Crystal & Method & Remark & Thermochemical threshold energy at 0 K [eV] \\
\hline
the gas-phase dissociative ionization e⁻ + VCl3(OSiMe3) → VCl3 + OSiMe3⁺ (rearranged) + 2 e⁻ & ωB97M-V//ωB97X-D3(BJ) & not checked against measurements & 9.80 \\